DFT results

At the GGA-PBEsol level, an atomically thin sheet of Ga6TeSe2S3 (remark: doubtful) shows an ionization potential of 6.0 eV. At the LDA level, an atomically thin sheet of Mo3S4Se2 (Cm, #8) (2-layer slab) (remark: doubtful) shows an ionization potential of 5.5 eV. At the GGA-PBE level, ordered Hf0.5Ti0.5O2(001) surface (P2/c, #13) (t_film = 5.0 Å) shows an ionization potential of 6.0 eV. According to revTPSS, chalcopyrite CuBS2(110) surface (t_film = 3.5 Å) has an ionization potential of 5.9 eV.